Simulation summary

formula	case	method	remark	ETS − E(separated reactants) [eV]	transition-state energy relative to the adsorbed state [eV]	adsorbed-product state energy with respect to the isolated reactants [eV]
bare Cu(110) surface	reaction Hf(NMe2)4 → C8H23HfN4* + H* (by C-H scission; Hf(NMe2)4 = tetrakis(dimethylamido)hafnium) at a full inhibitor layer of aniline (bound by aniline → C6H6N* + ½ H2; 3.7 per nm²), less one molecule per cell,, 1.08 nm² of surface per supercell	rev-vdW-DF2//r2SCAN+rVV10	not checked against measurements	-0.53	0.60	-0.56